Simulation summary

optB88-vdW gives orthorhombic In [Cmce, orthorhombic] a DOS near E$_{F}$ (about ±0.2 eV) of 0.278 states/eV per atom and a mean carrier speed at the Fermi energy of 6.391 10⁵ m/s.
r2SCAN predicts that trigonal Nb$_{4}$Ru$_{2}$CN [P$\bar{3}$m1, trigonal] has a DOS near E$_{F}$ (about ±0.2 eV) of 0.663 states/eV per atom, a Voigt–Reuss–Hill shear modulus of 81.59 GPa, an E$_{VRH}$ of 221.2 GPa, a second-order elastic constant C$_{11}$ of 382.1 GPa, a second-order elastic constant C$_{12}$ of 197.8 GPa and a second-order elastic constant C$_{13}$ of 170.4 GPa.
r2SCAN predicts that NiAs-type VP has a DOS near E$_{F}$ (about ±0.2 eV) of 0.619 states/eV per atom, an unscreened plasma energy averaged over polarisation directions of 3.112 eV, an intraband plasma energy for polarisation parallel to the basal plane of 2.905 eV, an intraband plasma frequency ω$_{p}$ (E ∥ c) of 3.489 eV, a direction-averaged ρλ of 15.39 10⁻¹⁶ Ω m² and a basal-plane ρλ of 17.25 10⁻¹⁶ Ω m².
r2SCAN+D3(BJ) gives SnGe [F-43m] (+0.8% biaxial strain in the (001) plane) a DOS near E$_{F}$ (about ±0.2 eV) of 0.012 states/eV per atom, a strain energy per atom of 1.038 meV per atom and a ⟨σ$_{∥}$⟩ (tension positive) of 0.753 GPa.
PBE gives tetragonal RuCuAl$_{2}$ [P4/mmm, tetragonal] a DOS near E$_{F}$ (about ±0.2 eV) of 0.310 states/eV per atom and a mean carrier speed at the Fermi energy of 6.470 10⁵ m/s.
RPBE predicts that fluorite-type NbH2 [Fm-3m] (+1.2% uniaxial strain along [001]) has a DOS near E$_{F}$ (about ±0.2 eV) of 0.329 states/eV per atom, a mean carrier speed at the Fermi energy of 5.452 10⁵ m/s, an unscreened plasma energy averaged over polarisation directions of 5.995 eV, an intraband plasma energy for polarisation parallel to the basal plane of 5.911 eV, an intraband plasma frequency ω$_{p}$ (E ∥ c) of 6.162 eV and a direction-averaged ρλ of 8.073 10⁻¹⁶ Ω m².
LDA predicts that tetragonal YNi$_{2}$Si$_{2}$ [I4/mmm, tetragonal] has a DOS near E$_{F}$ (about ±0.2 eV) of 0.600 states/eV per atom.
LDA gives PtCu3 [Pm-3m] (+1.2% uniaxial strain along [001]) a DOS near E$_{F}$ (about ±0.2 eV) of 0.457 states/eV per atom, a mean carrier speed at the Fermi energy of 5.072 10⁵ m/s and a strain energy per atom of 0.740 meV per atom.